Crystal	Symmetry	System	Functional	Remark	Result	measured
MgMoSe4	C2/c	-1.5% biaxial strain in the (010) plane	r2SCAN	-	D(E) averaged from about 0.4 eV below to about 0.4 eV above EF 0.381 states/eV per atom	-
NbZr2C	P-6m2, hexagonal	-	r²SCAN+SOC	-	formation energy -0.44 eV atom⁻¹	-
NbAlO4	I4_1md, tetragonal	-	SOGGA	-	formation energy -2.82 eV atom⁻¹	-
CdPbSTe	R3m, rhombohedral	-	PBEsol	without LO-TO splitting	highest-frequency Γ mode without LO–TO splitting 227 cm-1	-
Y2Ni2Te	P-6m2	+2% biaxial strain in the (0001) plane	PBEsol	without LO-TO splitting	highest-frequency Γ mode without LO–TO splitting 229 cm-1	-
W4SiC2P	P-6m2, hexagonal	-	r2SCAN	-	mean atomic volume 12.8 Å³ per atom	-
La3O4I	P4/mmm, tetragonal	-	AM05	-	CBM effective mass 1.93 m_e	-
RuNbSi2	P4/nmm, tetragonal	-	PBEsol	-	mean atomic volume 14.6 Å³ per atom	-
HgCd2MgSe4	Amm2, orthorhombic	-	PBEsol	-	formation energy -0.63 eV atom⁻¹	-
Ta3MoSi2	Cmmm	-	HSE06	-	computed bandgap 0.00 eV	-
Mg2Si2PSbAs2	C2, monoclinic	biaxially strained by -3% in the (001) plane	HSE06	-	computed bandgap 1.41 eV	-
LaHg3Al	I4mm	-1% biaxial strain in the (001) plane	r2SCAN	-	frequency of the lowest Γ-point optical mode (negative values denote imaginary frequencies) 37.66 cm-1	-
Mo2Ti3	R-3m, rhombohedral	-	HSE06	-	D(E) averaged from about 0.2 eV below to about 0.2 eV above EF 0.700 states/eV per atom	-
InMg3N3	P4/mmm, tetragonal	-	r2SCAN	-	mean atomic volume 12.5 Å³ per atom	-
Zn3PbSe4	P-43m, cubic	-	r²SCAN+rVV10+SOC	-	harmonic average of the effective mass of holes over crystal directions 0.549 m_e	-
CdSbSe3	R-3, rhombohedral	-	DD-r²SCANH	-	computed bandgap 1.38 eV	-
Mg2SiGeN4	Pc, monoclinic	-	r2SCAN	-	mean high-frequency relative permittivity 4.341; zero-frequency electronic refractive index (directional average) 2.083	-
SnRuIrTi	I-4m2, tetragonal	-	AM05	-	mean atomic volume 15.3 Å³ per atom	-
zinc blende SiGe	-	biaxially strained by +0.5% in the (111) plane	mTASK	-	computed direct band gap 2.994 eV	-
AgLi2PS4	I-42m	+4.5% shear strain between [100] and [001]	PET-OMat-S (machine-learned potential)	-	frequency of the lowest Γ-point optical mode (negative values denote imaginary frequencies) 51.87 cm-1	-
Pd5Ta	Cmmm, orthorhombic	under biaxial strain of +2.4% in the (010) plane, other dimensions fixed	HSE12s+SOC	-	computed bandgap 0.00 eV	-
CsBi2F7	Cmmm	+0.75% uniaxial strain along [001]	HSE06	without LO-TO splitting	highest-frequency Γ mode without LO–TO splitting 448 cm-1	-
Ca3Se2Te	P-3m1	at 1 GPa	PET-OMAD-S (machine-learned potential)	-	mean atomic volume 26.5 Å³ per atom	-
CaAs2O6	P-31m, trigonal	-	G0W0+BSE	-	exciton binding energy (lowest direct state) 1.043 eV; energy of the first bright exciton 6.008 eV; RI at 589 nm (incl. excitons) 1.816	refractive index 1.629 (at 589 nm, least principal value)
B4N2AsP	Pm, monoclinic	-	GFN1-xTB (tight binding)	-	shear sound speed (polycrystalline) 6.540 km/s; Debye temperature derived from elastic moduli 1026 K	-
PbSc2RuO6	R3	-	HISS	-	computed bandgap 2.26 eV	-
Bi2SrBaS5	Cm, monoclinic	[100], [010] shear strain component = +1.2%	PBEsol	-	frequency of the lowest Γ-point optical mode (negative values denote imaginary frequencies) 58.87 cm-1; mean high-frequency relative permittivity 9.726; zero-frequency electronic refractive index (directional average) 3.119	-
MnCr2Se4	P-1	-1% biaxial strain in the (001) plane	PBEsol	-	unit-cell edge length a 3.537 Å; lattice parameter b 6.171 Å; c-axis length 6.808 Å; mass density 6.163 g/cm^3; average nearest-neighbor distance ⟨dNN⟩ 2.486 Å; shortest Mn–neighbor distance in the first coordination shell 2.548 Å	-
2H-TaS2	P6_3/mmc, hexagonal	uniaxial strain ε = +1.5% along [1-100]	LDA	-	D(E) averaged from about 0.2 eV below to about 0.2 eV above EF 0.807 states/eV per atom	-
SnB2TiS6	R-3, rhombohedral	biaxially strained by -0.5% in the (0001) plane	HSE06	-	computed direct band gap 1.207 eV; E_strain 0.369 meV/atom; average of the two in-plane principal stresses (tension taken as positive) -0.585 GPa	-
CoRhBaAs2	F222, orthorhombic	-	r2SCAN	-	D(E) averaged from about 0.4 eV below to about 0.4 eV above EF 0.742 states/eV per atom; Γ-point frequency of the computational cell's topmost phonon branch 272.1 cm-1	-
CdPb3S4	R-3m, rhombohedral	-	PBEsol	-	formation energy -0.55 eV atom⁻¹	-